{"compound": "Bi2Mg2Sr", "space_group": "P-3m1", "system": "absolute temperature 600 K", "method": "r2SCAN+rVV10", "κ_lat [W/(m K)]": 2.6, "isotopically pure lattice thermal conductivity [W/(m K)]": 2.6, "κ_lat (grain size 100 nm) [W/(m K)]": 1.9, "lattice thermal diffusivity αL [mm²/s]": 2.0, "constant-volume volumetric heat capacity ρc_v [MJ/(m³ K)]": 1.30, "heat-capacity-weighted anharmonic phonon linewidth as a percentage of frequency": 2.4}